Task: estimate the hybrid DFT (HSE06) result for a (11-20)-oriented surface of BaZnOS (barium zinc oxysulfide) [P3m1, trigonal] (4.0 Å film).
Answer: surface energy σ 0.43 J/m^2

Q: What does DFT-PBEsol give for Al1 Ga1 N4 Zn3 [Cc, monoclinic]?
A: The Hill shear modulus is 26.51 GPa, the Hill-averaged Young's modulus is 73.03 GPa and the Poisson's ratio from the Hill-averaged bulk and shear moduli is 0.378.

Q: What does hybrid DFT (HSE06) give for CsK2OCl [P4/mbm]?
A: The Hill shear modulus is 11.08 GPa, the Hill-averaged Young's modulus is 27.96 GPa, the elastic constant C11 is 35.05 GPa, the elastic constant C12 is 11.89 GPa, the elastic constant C13 is 9.94 GPa and the elastic constant C33 is 42.71 GPa.

Q: What does DFT-PBEsol give for the (010) surface of Al2PN [Cm] (5.2 Å film)?
A: The electron affinity χ is 3.85 eV.

Task: estimate the PET-OMat-S (machine-learned potential) result for Ta3NbMo2 [P4/mmm] (remark: without LO-TO splitting).
Answer: ω_max(Γ) 217 cm^-1

When undoped CdSe (phase not stated) is measured, the band gap is 1.74 eV (direct, approximate).
Task: estimate the evGW0@r2SCAN result for S substituting for Se (site 1 of 2) in CdSe [Pmmn] (1 in 12).
Answer: theoretical largest energy gap near the Fermi level 1.486 eV and theoretical energy separation between the highest filled and lowest empty states 1.486 eV

Q: What does DFT-PBEsol give for a neutral H vacancy (V(H)) in Cs1 H4 K1 Pd1 [I-4m2, tetragonal] (56-atom cell, from the pure elements)?
A: The formation energy E_f is 1.26 eV.

Q: What does DFT-PBEsol give for a neutral vanadium vacancy (Vac(V)) in VOF (vanadium(III) oxyfluoride) [P4_12_12, tetragonal] (24-atom cell)?
A: The electronic density of states near the Fermi level (within about 0.4 eV) is 0.457 states/eV per atom, the electron spin polarization in an energy window around E_F is 99.65 %, the net magnetic moment of the simulation cell (spin only) is 11 μB and the highest spin magnetic moment among all atomic sites is 1.441 μB.

Task: estimate the BEEF-vdW result for Cs on the Rb site (Cs(Rb)) in F5 K1 Rb4 [I4/m, tetragonal] (1 in 12) (remark: doubtful: it includes the strain energy of another functional's geometry).
Answer: substitutional energy 0.12 eV

Q: What does PET-OMAD-S (machine-learned potential) give for a neutral Mg vacancy (V(Mg)) in As1 Mg1 Pt1 [F-43m, cubic] (48-atom cell, from the pure elements)?
A: The formation energy E_f is 0.95 eV.

Task: estimate the DFT-PBEsol result for the (100) surface of Rb2CaCl2I2 [I4/mmm] (5.3 Å film).
Answer: electron affinity χ 1.71 eV

Q: What does HSE12s give for a (110) film of VWFe2 (about 8 Å thick)?
A: The E_vac − E_F is 4.71 eV.

Q: What does DFT-PBEsol give for Mn on the Fe site (Mn(Fe)) in α-bismuth ferrite (1 in 6)?
A: The net magnetic moment of the simulation cell (spin only) is 0.992 μB and the highest spin magnetic moment among all atomic sites is 3.637 μB.

Q: What does DFT-PBEsol give for Mo2 W3(0001) [R-3m, rhombohedral] (13.6 Å film)?
A: The E_vac − E_F is 4.28 eV.

Q: What does vdW-DF-cx give for As1 Li1 Sn1 [R-3m, rhombohedral]?
A: The ΔE_f is -0.40 eV per atom.

Q: What does hybrid DFT (HSE06) give for Au5 Pd3 [Cmmm, orthorhombic] (remark: doubtful: it includes the strain energy of another functional's geometry)?
A: The ΔE_f is -0.12 eV per atom.

Q: What does DFT (r2SCAN) give for Al1 In3 Sb4(100) [C2/m, monoclinic] (21.0 Å film)?
A: The E_vac − E_F is 4.57 eV.

Q: What does PET-OMat-S (machine-learned potential) give for Co1 Pt2 Rh12 [I4/m, tetragonal]?
A: The V/N is 14.1 Å3/atom.

Task: estimate the vdW-DF3-opt2 result for B on the C site (B(C)) (site 1 of 2) in β-diniobium carbide (16.7% B).
Answer: electronic density of states near the Fermi level (within about 0.4 eV) 0.571 states/eV per atom

Q: What does MS0 give for Cd substituting for Al (next to 8 Al and 4 W) in Ti2WAgAl8 [P4mm] (1 in 16)?
A: The electronic density of states near the Fermi level (within about 0.4 eV) is 0.530 states/eV per atom.

Task: estimate the DFT-PBEsol result for La1 Ni1 O4 Sr1(100) [I4mm, tetragonal] (7.6 Å film).
Answer: net magnetization 0.06 μB per atom

Task: estimate the LAK result for Ag on the Pb site (Ag(Pb)) in CsCl-type LiPb (1 in 16) (remark: doubtful: it includes the strain energy of another functional's geometry).
Answer: substitutional energy 0.28 eV

Task: estimate the SevenNet-0 (machine-learned potential) result for B4 Mo2 Zr1(100) [Immm, orthorhombic] (7.8 Å film).
Answer: surface energy σ 2.46 J/m^2

Task: estimate the DFT-PBEsol result for Ge on the As site (Ge(As)) (site 1 of 2) in As4 S3 Si1 Y8 [R-3m, rhombohedral] (1 in 8).
Answer: electronic density of states near the Fermi level (within about 0.4 eV) 0.234 states/eV per atom

Q: What does rVV10 give for a neutral Nb vacancy (Vac(Nb)) in Nb1 O4 V1 [P-6m2, hexagonal] (24-atom cell, from the pure elements)?
A: The formation energy E_f is 5.56 eV.

Q: What does DFT (LDA) give for C on the N site (C(N)) in La4 Mg1 N1 [P-1, triclinic] (1 in 6)?
A: The electronic density of states near the Fermi level (within about 0.4 eV) is 1.020 states/eV per atom.

Q: What does MACE-MPA-0 (machine-learned potential) give for NaBaSrO6I [F-43m] (remark: doubtful: the cell and its end members may not have kept one structure)?
A: The mixing energy relative to NaBa2O6I and NaSr2O6I in the Fm-3m structure is 6.130 meV per atom.

Q: What does TM give for Mo1 Nb1 Se8 Ta2 [Imm2, orthorhombic]?
A: The electronic density of states near the Fermi level (within about 0.4 eV) is 0.598 states/eV per atom.

Q: What does r2SCAN+D3(BJ) give for a neutral Pt-on-Se antisite (site 2 of 3) in Pt3TeS2Se3 [P3m1] (36-atom cell, from the pure elements)?
A: The formation energy E_f is 1.16 eV.

Task: estimate the DFT (r2SCAN) result for Ag substituting for Ni in BaNiO3 [P63mc] (1 in 6) (remark: doubtful).
Answer: theoretical largest energy gap near the Fermi level 0.536 eV and theoretical energy separation between the highest filled and lowest empty states 0.000 eV

Task: estimate the DFT (LDA) result for Cd1 Hg4 Se1 Te4(010) [Imm2, orthorhombic] (9.1 Å film).
Answer: electron affinity χ 4.49 eV

Task: estimate the MACE-MPA-0 (machine-learned potential) result for Cu4 Hg2 S1 Se1 Sn2 Te6 [Cm, monoclinic].
Answer: incompressibility 42 GPa